Simulation summary

At the DFT-PBEsol level, a neutral Ga vacancy (site 3 of 3) in trigonal Ga₃Al₃P₅As (P3m1) (36-atom cell, from the pure elements) (remark: doubtful) shows a defect formation energy of 4.20 eV.

According to DFT-PBEsol, a neutral Ti vacancy in rhombohedral ZrTiN₂ (R3̄m) (28-atom cell, from the pure elements) has a defect formation energy of 3.52 eV.

At the DFT (LDA) level, a neutral N vacancy (next to 1 B) in monoclinic AlB₂N₃ (Cm) (30-atom cell, from the pure elements) (remark: doubtful: it includes the strain energy of another functional's geometry) shows a defect formation energy of 5.16 eV.

At the MACE-MPA-0 (machine-learned potential) level, a neutral Ti vacancy in Mg2TiSiO6 (R3) (40-atom cell, from the pure elements) shows a defect formation energy of 14.35 eV.

At the LAK level, a neutral Sn interstitial in Pt2CdSn (P-6m2) (32-atom cell, from the pure elements) (remark: doubtful: it includes the strain energy of another functional's geometry) shows a defect formation energy of 1.20 eV.

At the DFT-PBE level, a neutral Y antisite on the Sc site in rhombohedral YScIn₂N₄ (R3̄m) (32-atom cell, from the pure elements) shows a defect formation energy of 0.22 eV.

According to MACE-MPA-0 (machine-learned potential), a neutral Si antisite on the Mo site in trigonal MoSi₃C₄ (P3m1) (32-atom cell, from the pure elements) has a defect formation energy of 0.27 eV.

At the DFT (LDA) level, a neutral I antisite on the Cl site in monoclinic H₁₂CrN₄Cl₂I (C2/m) (40-atom cell, from the pure elements) (remark: doubtful: it includes the strain energy of another functional's geometry) shows a defect formation energy of 0.96 eV.

According to DFT-PBEsol, a neutral Mo vacancy (site 3 of 3) in monoclinic NbMo₃As₄ (Pm) (under -1% of biaxial strain in the (001) plane (on the ordered crystal's own axes), 32-atom cell, from the pure elements) has a defect formation energy of 1.07 eV.

According to DFT (r2SCAN), a neutral S antisite on the Se site in monoclinic Sn₄SSeTe₂ (P2/m) (under -1.5% of biaxial strain in the (001) plane (on the ordered crystal's own axes), 32-atom cell, from the pure elements) (remark: doubtful: it includes the strain energy of another functional's geometry) has a defect formation energy of 0.07 eV.

According to DFT-PBE, a neutral As vacancy (site 2 of 2) in Cu6Hg3As4S12 (R3) (25-atom cell, from the pure elements) (remark: doubtful: it includes the strain energy of another functional's geometry) has a defect formation energy of 1.22 eV.

According to DFT-PBE, a neutral P vacancy in tetragonal GaAlP₂ (P4̄m2) (32-atom cell, from the pure elements) has a defect formation energy of 3.86 eV.

According to r2SCAN+D4, a neutral Tl vacancy in CsCl-type CaTl (32-atom cell, Tl-rich) (remark: doubtful) has a defect formation energy of 1.08 eV.

According to DFT-PBE, a neutral W vacancy in rhombohedral Hf₃WC₄ (R3̄m) (32-atom cell, from the pure elements) has a defect formation energy of 4.40 eV.

According to MACE-MPA-0 (machine-learned potential), a neutral Ge vacancy in monoclinic GeSi₂N₄ (Cc) (28-atom cell, from the pure elements) has a defect formation energy of 8.39 eV.

According to DFT-PBEsol, a neutral P vacancy (site 2 of 3) in trigonal Ga₄Al₂N₃P₃ (P3m1) (36-atom cell, from the pure elements) has a defect formation energy of 1.32 eV.

According to DFT (r2SCAN), a neutral Ni antisite on the Pt site in tetragonal Fe₆PtNi (P4/mmm) (32-atom cell, from the pure elements) (remark: doubtful: it includes the strain energy of another functional's geometry) has a defect formation energy of 0.39 eV.

At the revPBE level, a neutral Si vacancy (site 1 of 3) in tetragonal GeSi₅ (I4̄m2) (30-atom cell, Ge-rich) shows a defect formation energy of 3.73 eV.

At the DFT (LDA) level, a neutral Al-on-In antisite in In2GaAlO6 (P-6m2) (30-atom cell, from the pure elements) (remark: doubtful: it includes the strain energy of another functional's geometry) shows a defect formation energy of -2.39 eV.

At the MACE-MPA-0 (machine-learned potential) level, a neutral Mg vacancy in normal spinel MgGa₂O₄ (28-atom cell, from the pure elements) shows a defect formation energy of 8.45 eV.

At the DFT-PBEsol level, a neutral Ge vacancy (next to 3 Si and 1 Sn) in SnSiGe2 (R3m) (28-atom cell, from the pure elements) shows a defect formation energy of 1.41 eV.

At the DFT-PBEsol level, a neutral Zr vacancy (4-fold site) in tetragonal HfZr₂SiO₈ (I4̄) (24-atom cell, from the pure elements) shows a defect formation energy of 16.39 eV.

According to PBE+D4, neutral O in an interstitial position in trigonal Ga₂InN₃ (P3̄m1) (24-atom cell, from the pure elements) (remark: doubtful: it includes the strain energy of another functional's geometry) has a defect formation energy of 1.32 eV.

According to SevenNet-l3i5 (machine-learned potential), a neutral N vacancy (site 4 of 4) in monoclinic Mg₂GeSiN₄ (Pc) (32-atom cell, from the pure elements) has a defect formation energy of 3.95 eV.

According to optB88-vdW, a neutral S vacancy in orthorhombic MoSSe (Pnma) (24-atom cell, from the pure elements) (remark: doubtful: it includes the strain energy of another functional's geometry) has a defect formation energy of 3.34 eV.

According to DFT-PBEsol, a neutral Ge vacancy in orthorhombic GeSiO₄ (Pmn2₁) (48-atom cell, from the pure elements) has a defect formation energy of 11.33 eV.

At the DFT (r2SCAN) level, a neutral Sb vacancy (site 3 of 3) in monoclinic BiSb₃Se₃Te₃ (Cm) (30-atom cell, from the pure elements) (remark: doubtful: it includes the strain energy of another functional's geometry) shows a defect formation energy of 2.01 eV.

According to DFT (LDA), a neutral Si vacancy in rutile-type SiO₂ (24-atom cell, O-rich) (remark: doubtful: it includes the strain energy of another functional's geometry) has a defect formation energy of 4.76 eV.

At the MACE-MPA-0 (machine-learned potential) level, a neutral B vacancy in Fe2B (I4/mcm) (24-atom cell, B-rich) shows a defect formation energy of 1.67 eV.

According to DFT-PBE, a neutral C vacancy (site 2 of 4) in trigonal TaSi₃C₄ (P3m1) (32-atom cell, from the pure elements) has a defect formation energy of 2.07 eV.

At the BLYP level, a neutral Sc vacancy in rhombohedral ScInN₂ (R3̄m) (32-atom cell, from the pure elements) (remark: doubtful: it includes the strain energy of another functional's geometry) shows a defect formation energy of 8.44 eV.

According to PET-MAD-S 1.6 (machine-learned potential), neutral Cu in an interstitial position in monoclinic TeSe (P2) (24-atom cell, Se-rich) (remark: doubtful: it includes the strain energy of another functional's geometry) has a defect formation energy of 0.41 eV.